Calculated properties

Crystal	Space group	Case	Functional	Remark	Result
tetragonal LaBiO$_2$Br$_2$	P4mm, tetragonal	-	TASK	-	median energy of the optical transitions 8.059 eV
hexagonal UCoAl(10-10) surface	P-62m, hexagonal	5.6 Å thick film	PBEsol+SOC	-	net magnetic moment 0.51 μB/atom
monoclinic SiGe$_3$C$_4$	Cm, monoclinic	neutral carbon-site vacancy (site 4 of 4), 32-atom supercell, referenced to the pure elements	DFT (PBEsol)	-	formation energy 2.41 eV
cubic K$_2$ZrTaO$_6$	Fm-3m, cubic	niobium atom occupying a zirconium lattice site, 1 of 4 replaced	r2SCAN meta-GGA	-	lattice constant a 8.139 Å; mean distance from the doped site to its 6 nearest neighbours 2.021 Å; change in volume per atom -1.267 %
monoclinic ZrTiGe$_4$O$_{12}$	C2, monoclinic	neutral native titanium interstitial, 36-atom supercell	HSE06 hybrid DFT	-	computed widest gap near the Fermi level 2.849 eV; computed gap between filled and empty levels 2.849 eV; largest spin moment on one atom 0.726 μB
Bi2Te3-type In$_2$Te$_3$	-	calcium atom occupying an indium lattice site, 1 of 14 replaced	r²SCAN+rVV10	doubtful: the cells may differ in a second way, such as a distortion that only some of them made, so their differences needn't come from the stated change	substitution energy -2.09 eV
orthorhombic Sr$_2$Ag$_4$GaSn$_3$	C222, orthorhombic	lanthanum atom occupying a strontium lattice site, 1 of 6 replaced	r2SCAN meta-GGA	-	density of states within about 0.4 eV of the Fermi level 0.431 states/eV per atom
AuIn$_3$	-	film with its surfaces parallel to the (100) planes, roughly 10 Å in thickness, outermost In sites occupied by Ag	HISS+SOC	-	computed band gap 0.00 eV
tetragonal Ti$_3$TaMn$_2$(1 0 1) surface	P4/mmm, tetragonal	11.3 Å thick film	DFT (PBEsol)	-	computed band gap 0.00 eV
monoclinic CaCdI$_4$	C2/m, monoclinic	2D slab, 1L	TASK	-	ionization energy 7.08 eV
rhombohedral TiSe$_2$	R-3m, rhombohedral	-	r2SCAN meta-GGA	doubtful: it includes the strain energy of another functional's geometry	formation energy -1.30 eV/atom
monoclinic Mg$_3$AuZn$_8$	Cm, monoclinic	neutral antisite zinc on the magnesium sublattice (next to 1 Au, 3 Mg and 12 Zn), 36-atom supercell, referenced to the pure elements	r²SCAN+SOC	doubtful: it includes the strain energy of another functional's geometry	formation energy 0.73 eV
tetragonal CaPtZnAl$_2$(1 0 0) surface	I4mm, tetragonal	8.2 Å thick film	DFT (PBEsol)	-	density of states within about 0.2 eV of the Fermi level 0.621 states/eV per atom
monoclinic Rb$_4$IrO$_4$(0 1 0) surface	C2/m, monoclinic	6.5 Å thick film	r2SCAN meta-GGA	doubtful: two programs disagree under PBEsol	largest spin moment on one atom 1.328 μB
tetragonal WPtCu(1 0 0) surface	P4/nmm, tetragonal	6.9 Å thick film	r2SCAN meta-GGA	-	work function 4.69 eV
tetragonal PtAu	P4/mmm, tetragonal	-	MACE-MPA-0 (machine-learned potential)	-	shear modulus (Hill average) 39.06 GPa; Young's modulus (Hill average) 109.1 GPa; Poisson's ratio (Hill average) 0.396; longitudinal speed of sound in a polycrystal 3.419 km/s; transverse speed of sound in a polycrystal 1.418 km/s; elastic Debye temperature 186.7 K
tetragonal Ti$_4$Pt$_5$Zn(1 1 0) surface	P4/mmm, tetragonal	7.9 Å thick film	r2SCAN meta-GGA	-	density of states within about 0.2 eV of the Fermi level 0.866 states/eV per atom
tetragonal Ti$_6$Ni$_3$AgAl$_2$	I4mm, tetragonal	-	EAM (force field)	-	volume 15.9 Å³/atom
cubic Ba$_2$UNiO$_6$	Fm-3m, cubic	-	r2SCAN meta-GGA	-	formation energy -2.95 eV/atom
monoclinic Cu$_2$CdSnSTe$_3$	Cm, monoclinic	phosphorus atom occupying a tellurium lattice site (site 2 of 2), 1 of 12 replaced	DFT-LDA	-	computed gap between filled and empty levels 0.000 eV
RhPt$_5$	-	film with its surfaces parallel to the (100) planes, roughly 10 Å in thickness, outermost Pt sites occupied by Ir	DFT (PBEsol)	-	work function 5.73 eV
trigonal In$_3$Cu$_2$Co$_2$Sb$_3$(11-20) surface	P3m1, trigonal	8.3 Å thick film	DFT (PBEsol)	-	density of states within about 0.2 eV of the Fermi level 0.595 states/eV per atom
cubic TiNiCuAl(1 1 0) surface	F-43m, cubic	6.2 Å thick film	HSE06 hybrid DFT	-	computed band gap 0.00 eV
Sc7GaN8	C2/m	-	r²SCAN+D3(BJ)-ATM	-	computed widest gap near the Fermi level 0.603 eV; computed gap between filled and empty levels 0.603 eV
tetragonal Cs$_3$Au$_2$I	P4/mmm, tetragonal	neutral cesium-site vacancy (next to 4 Au, 6 Cs and 4 I), 24-atom supercell	HSE06 hybrid DFT	doubtful: the cell, or its vacuum, may be too small for this result	computed widest gap near the Fermi level 0.579 eV
tetragonal Cs$_2$AuBr$_7$(1 0 0) surface	I4/mmm, tetragonal	15.9 Å thick film	r²SCAN+D3(BJ)+SOC	doubtful: it includes the strain energy of another functional's geometry	surface energy 0.15 J/m2
orthorhombic Ir$_3$CoCu$_2$Al$_6$	Pmm2, orthorhombic	palladium atom occupying a copper lattice site (14-fold site), 1 of 8 replaced	MACE-MPA-0 (machine-learned potential)	-	substitution energy -1.20 eV
orthorhombic PbSnTe$_2$	Amm2, orthorhombic	aluminum atom occupying a tin lattice site, 1 of 6 replaced	DFT-LDA	doubtful: it includes the strain energy of another functional's geometry	substitution energy 0.30 eV
L10 NiFe	P4/mmm	In substituting for Ni, 1 in 16	PBEsol+DMFT	-	largest lasting moment of a d shell in the paramagnet 2.224 μB; largest instantaneous moment of a d shell 2.569 μB
CoCu3In6	P3m1	(11-20) surface, 8.9 Å film	BEEF-vdW	-	work function 4.42 eV
Zr6CN	P-31c	P substituting for N, 1 in 4	r²SCAN+rVV10	-	density of states within about 0.4 eV of the Fermi level 0.810 states/eV per atom
monoclinic FrNbOBr$_4$	C2, monoclinic	neutral francium-site vacancy, 35-atom supercell	DFT (PBEsol)	-	computed widest gap near the Fermi level 1.519 eV; computed gap between filled and empty levels 0.184 eV